Computed values

With r²SCAN+rVV10, we obtain for hexagonal In4Se3S (space group P6_3mc, no. 186) a B0 of 29 GPa.
Calculations on cubic Zr3NbNi2 (space group Fd-3m, no. 227) with r²SCAN yield a B0 of 137 GPa.
Calculations on orthorhombic Ni3InGa2 (space group P2_12_12_1, no. 19) with PBEsol yield a B0 of 148 GPa.
With r²SCAN, we obtain for orthorhombic MgTiB4 (space group Pmmm, no. 47) a B0 of 202 GPa.
Calculations on cubic MgZr3N4 (space group Pm-3m, no. 221) with PBEsol yield a B0 of 247 GPa.
Calculations on orthorhombic K2Pd2Ge (space group Immm, no. 71) with r²SCAN yield a B0 of 37 GPa.
With r²SCAN+rVV10, we obtain for cubic RuPtIn2 (space group Fm-3m, no. 225) a B0 of 175 GPa.
With r²SCAN+rVV10, we obtain for Rb4Bi4O11F (space group P4/mmm) a B0 of 110 GPa.
Calculations on orthorhombic Zn4In2As3I5 (space group Amm2, no. 38) with r²SCAN+rVV10 yield a B0 of 28 GPa.
With r²SCAN, we obtain for tetragonal Li2SmScFe2H12 (space group I-42d, no. 122) a B0 of 81 GPa.
Calculations on orthorhombic CoNi2 (space group Cmcm, no. 63) with r²SCAN yield a B0 of 224 GPa.
With r²SCAN+D4, we obtain for rhombohedral GaGeSe (space group R-3m, no. 166) a B0 of 37 GPa.
Calculations on monoclinic HgNiMn2O6 (space group C2/m, no. 12) with r²SCAN+U yield a B0 of 75 GPa.
With r²SCAN, we obtain for CaTaN2 (space group R-3m) a B0 of 215 GPa.
With r²SCAN+rVV10, we obtain for SrPdO3 (space group Pnma) a B0 of 162 GPa.
With r²SCAN+rVV10, we obtain for rhombohedral AuGaO2 (space group R-3m, no. 166) a B0 of 185 GPa.